First-principles data

Crystal	Case	Functional	Remark	⟨Z*<sub>aa</sub>⟩ of O [e]	Average O Born charge Z* parallel to b [e]	Mean Born effective charge Z*<sub>cc</sub> of O [e]
GdScO<sub>3</sub> (perovskite)	(111) film at +2% biaxial strain, space group P21/c, pseudocubic axes a ≤ b ≤ c	PBEsol on r2SCAN+rVV10 geometries	not checked against measurements	-2.71	-2.71	-2.47